{"formula": "GaSbSn₂", "sg": "I4̄2d", "case": "lead incorporated on the gallium sublattice, 1 in 8", "xc": "r2SCAN", "density of states N(E) averaged over approximately EF ± 0.4 eV [states/eV per atom]": 0.192}